Task: estimate the ωB97M-V/SMD//B3LYP-D4 result for the aqueous cleavage of the Si-O bond of Si(GeH3)3-OH (a cluster model of SiGe) by water (3 further explicit waters, in pure water, associative path) (remark: this method missed its lab check; in ωB97M-V/SMD it lies below a neighboring minimum, so is no barrier from that side; the vibrations don't confirm a saddle).
Answer: Gibbs energy of the first transition state relative to the separated reactants (Si-O forms and H transfer, 25 °C) 83.8 kJ/mol

Task: estimate the r2SCAN+rVV10 with HSE06 band edges result for substitutional Sb on the S site in rocksalt PbS (remark: this method missed its lab check).
Answer: highest stable charge 0.00 e and lowest stable charge -1 e